DFT results

r2SCAN+rVV10 gives hexagonal KCuSe [P6_3/mmc, no. 194] a magnetization M of 0.00 Bohr magnetons per atom.
r2SCAN meta-GGA predicts that MgSc2Se4 spinel has a magnetization M of 0.00 Bohr magnetons per atom.
r2SCAN+rVV10 gives orthorhombic Hf2ZnN [Cmcm, no. 63] a magnetization M of 0.00 Bohr magnetons per atom.
r2SCAN+U gives CoSn(PO4)2 [P21/m] a magnetization M of 0.00 Bohr magnetons per atom.
r2SCAN meta-GGA predicts that tetragonal Os2Ge3 [P-4c2, no. 116] has a magnetization M of 0.00 Bohr magnetons per atom.
r2SCAN meta-GGA gives cubic Zr4Zn2N [Fd-3m, no. 227] a magnetization M of 0.00 Bohr magnetons per atom.
r2SCAN meta-GGA gives hexagonal Fe6SiB2 [P-62m, no. 189] a magnetization M of 1.51 Bohr magnetons per atom.
r2SCAN meta-GGA predicts that Sr-hardystonite (Sr2ZnSi2O7) has a magnetization M of 0.00 Bohr magnetons per atom.
r2SCAN meta-GGA gives monoclinic Ba2Al [C2/m, no. 12] (remark: the magnetic order is undecided) a magnetization M of 0.22 Bohr magnetons per atom.
r2SCAN meta-GGA predicts that ScRu2Al [Fm-3m] has a magnetization M of 0.00 Bohr magnetons per atom.
r2SCAN meta-GGA predicts that cubic Ta2MoOs [Fm-3m, no. 225] has a magnetization M of 0.00 Bohr magnetons per atom.
HSE06 hybrid DFT predicts that trigonal BiAlTeO6 [P312, no. 149] has a magnetization M of 0.00 Bohr magnetons per atom.
r2SCAN meta-GGA predicts that orthorhombic Sr5Ag2O8 [Immm, no. 71] has a magnetization M of 0.00 Bohr magnetons per atom.
r2SCAN+U predicts that monoclinic RaMn2O(AsO4)2 [C2, no. 5] (remark: the magnetic order is undecided) has a magnetization M of 0.57 Bohr magnetons per atom.
r2SCAN+rVV10 predicts that tetragonal CaPdF4 [I4/mcm, no. 140] has a magnetization M of 0.00 Bohr magnetons per atom.
r2SCAN meta-GGA predicts that monoclinic Ba6Ga2O [P2_1/c, no. 14] (remark: the magnetic order is undecided) has a magnetization M of 0.13 Bohr magnetons per atom.
r2SCAN+rVV10 gives orthorhombic AgGe2Te3 [Immm, no. 71] a magnetization M of 0.00 Bohr magnetons per atom.
r2SCAN+rVV10 gives tetragonal Hg2CdZnS4 [I-4, no. 82] a magnetization M of 0.00 Bohr magnetons per atom.
PBE0 gives monoclinic SrAuO2 [C2/m, no. 12] a magnetization M of 0.00 Bohr magnetons per atom.
r2SCAN meta-GGA gives KSn2 [P63/mmc] a magnetization M of 0.00 Bohr magnetons per atom.
r2SCAN meta-GGA predicts that monoclinic Li2ZrO3 [C2/c, no. 15] has a magnetization M of 0.00 Bohr magnetons per atom.
r2SCAN+rVV10 gives Hf4N [Cmce] a magnetization M of 0.00 Bohr magnetons per atom.
r2SCAN+rVV10 predicts that hexagonal Mg(SH)Cl [P6_3mc, no. 186] has a magnetization M of 0.00 Bohr magnetons per atom.
r2SCAN meta-GGA gives orthorhombic Tb2Ni2Zn [Immm, no. 71] (remark: 4f moments left out) a magnetization M of 0.00 Bohr magnetons per atom.
r2SCANh gives CuZn2GaTe4 [I-42m] a magnetization M of 0.00 Bohr magnetons per atom.
r2SCAN+U predicts that monoclinic ZrVO4 [P2/c, no. 13] has a magnetization M of 0.00 Bohr magnetons per atom.
r2SCAN meta-GGA predicts that orthorhombic Y3VO6 [Ibca, no. 73] (remark: the magnetic order is undecided) has a magnetization M of 0.20 Bohr magnetons per atom.
r2SCAN+rVV10 gives cubic Ca6SnO8 [Fm-3m, no. 225] a magnetization M of 0.00 Bohr magnetons per atom.
r2SCAN meta-GGA predicts that monoclinic ScO2 [C2/m, no. 12] has a magnetization M of 0.00 Bohr magnetons per atom.
r2SCAN meta-GGA gives monoclinic TlAgTe3 [C2/c, no. 15] a magnetization M of 0.00 Bohr magnetons per atom.
r2SCAN meta-GGA predicts that tetragonal CeAu4Zn2 [I4/mmm, no. 139] (remark: the magnetic order is undecided) has a magnetization M of 0.00 Bohr magnetons per atom.
r2SCAN+rVV10 gives rhombohedral CdIn4P4Se [R3m, no. 160] a magnetization M of 0.00 Bohr magnetons per atom.